With DFT (r2SCAN), we obtain for K₃LuF₆ (Fm3̄m) an average volume per atom of 19.4 Å³ per atom.
With DFT (r2SCAN), we obtain for CaFe₄Al₈ (I4/mmm) an E_FM − E_min (minimum over collinear and non-collinear orders) of 0.0 meV per magnetic atom.
With hybrid DFT (HSE06), we obtain for Ag₅VS₄Br₂ (Amm2) a calculated smallest direct gap of 1.17 eV.
Calculations on BaRh₂Ge₂ (I4/mmm) with r²SCAN+rVV10 yield a mass per unit volume of 7.73 g/cm3, a decomposition energy (negative if stable) of -101 meV/atom, an atomisation energy per atom of 5.22 eV atom⁻¹ and a DOS at the Fermi level of 0.22 per eV per atom.
With r²SCAN+rVV10, we obtain for pentaborane(9) (I4mm) a total magnetic moment per atom of 0.00 Bohr magnetons per atom.
Calculations on Na₃LaBr₆ (C2) with hybrid DFT (HSE06) yield a calculated smallest direct gap of 5.48 eV.
With DFT (PBE), we obtain for CaMg2Pt (Cmcm) a mass per unit volume of 5.12 g/cm3, a decomposition energy (negative if stable) of -12 meV/atom, an atomisation energy per atom of 3.26 eV atom⁻¹ and a DOS at the Fermi level of 0.58 per eV per atom.
With DFT (r2SCAN), we obtain for Lu2MgSe4 (Fd-3m) an enthalpy of formation of -1.93 eV atom⁻¹.